r²SCAN run on V4CrRh (P3m1) finished: volume per atom = 13 Å3/atom
r2SCAN+rVV10 run on In2SbTe5 (P-3m1) finished: volume per atom = 34 Å3/atom
r2SCAN+rVV10 run on CoGeMoSe6 (Pnma) finished: volume per atom = 21 Å3/atom
r²SCAN run on CaAgSe2 (P1) finished: volume per atom = 24 Å3/atom
r2SCAN+rVV10 run on ZnBe2Te3 (I-4m2) finished: volume per atom = 24 Å3/atom
r2SCAN+U run on Cu2FeRh3O7 (P63/mmc) finished: volume per atom = 11 Å3/atom
r²SCAN run on RbLi(NO3)2 (Pc) finished: volume per atom = 14 Å3/atom
r²SCAN run on CaAuAlO4 (P21/c) finished: volume per atom = 12 Å3/atom
r2SCAN+rVV10 run on Au2O3Se3S (P1) finished: volume per atom = 20 Å3/atom
PBEsol run on CrMn4C3 (Cmcm) finished: volume per atom = 9 Å3/atom
r2SCAN+U+rVV10 run on BiTi2O5 (P-1) finished: volume per atom = 13 Å3/atom
r²SCAN run on TmAl3C3 (P63/mmc) finished: volume per atom = 12 Å3/atom